{"compound": "NdPt3Cu2", "space_group": "P6/mmm", "method": "r²SCAN", "shear modulus of elasticity [GPa]": 74, "E [GPa]": 194}
{"compound": "Ho2Au2In", "space_group": "P4/mbm", "method": "r²SCAN", "shear modulus of elasticity [GPa]": 36, "E [GPa]": 97}